Calculated properties

transition-state theory on HSE06-D3(BJ)//r2SCAN+rVV10 predicts that the reaction SiH4(g) + Cl* → H* + SiH3Cl(g) (exchange with a surface group; the two bonds swap partners) at a surface Si atom on Si(001)-(2×1):Cl at an in-plane strain of +1.5% (lateral cell area of 2.44 nm²) (remark: not checked against measurements) has a log10(rate/s⁻¹) per free site from the gas at 1 Torr, 400 °C of -7.4, a log10(rate/s⁻¹) per free site from the gas at 1 Torr, 600 °C of -4.9, a log10(rate/s⁻¹) per free site from the gas at 1 Torr, 800 °C of -3.4 and a log10(rate/s⁻¹) per free site from the gas at 1 Torr, 1000 °C of -2.3.
transition-state theory on RPBE//r2SCAN+rVV10 gives the reaction O-SiCl3* + H2O → O-SiCl2(OH)* + HCl (co-reactant's ligand exchange; following O-H* + SiCl4 → O-SiCl3* + HCl; the grafted Si is bonded to one O of the surface) on non-crystalline SiO2 with 4.1 surface OH per nm² (lateral cell area of 1.45 nm²) (remark: r2SCAN+rVV10 missed its lab check on barriers; a higher saddle may lie on the way; one patch of a glass that a learned potential made) a log10(rate/s⁻¹) per free site from the gas at 1 Torr, 100 °C of -11.0, a log10(rate/s⁻¹) per free site from the gas at 1 Torr, 200 °C of -8.5, a log10(rate/s⁻¹) per free site from the gas at 1 Torr, 300 °C of -6.9, a log10(rate/s⁻¹) per free site from the gas at 1 Torr, 400 °C of -5.8, a common logarithm of the rate constant in s⁻¹ for the adsorbed reactant to cross the barrier at 100 °C of -4.4 and a common logarithm of the rate constant in s⁻¹ for the adsorbed reactant to cross the barrier at 200 °C of -1.3.